Calculated properties

[HSE06] In4As3Sb [I-42m], P substituting for As (site 2 of 2), 1 in 12 (remark: doubtful: it includes the strain energy of another functional's geometry): energy of substitution = 0.17 eV
[HSE06] Cd₅MgS₂Se₄ [R3, #146], substitutional indium impurity at the cadmium site (In_Cd) (next to 1 S and 3 Se), 1 in 10 (remark: doubtful: it includes the strain energy of another functional's geometry): energy of substitution = 1.26 eV
[BLYP] Ru2O5 [C2/c], P substituting for O (site 2 of 3), 1 in 20 (remark: doubtful: it includes the strain energy of another functional's geometry): energy of substitution = 0.19 eV
[PBEsol] NiAs-type CuSn, substitutional aluminum impurity at the tin site (Al_Sn), 1 in 16: energy of substitution = 0.08 eV
[r2SCAN+D3(BJ)-ATM+SOC] Al₆PAs₄Sb [Pm, #6], substitutional tellurium impurity at the antimony site (Te_Sb), 1 in 4 (remark: doubtful: it includes the strain energy of another functional's geometry): energy of substitution = 0.27 eV
[LDA] As₃Se₂ [R3̄m, #166], substitutional phosphorus impurity at the arsenic site (P_As) (3-fold site), 1 in 21 (remark: doubtful: it includes the strain energy of another functional's geometry): energy of substitution = 0.20 eV
[N12] MnFe2Al [I4/mmm], Mg substituting for Mn, 1 in 8 (remark: doubtful: it includes the strain energy of another functional's geometry): energy of substitution = 1.63 eV
[HSE06] Nb₂Ti₅HfN₈ [I4/mmm, #139], substitutional molybdenum impurity at the titanium site (Mo_Ti) (site 1 of 2), 1 in 10: energy of substitution = 3.00 eV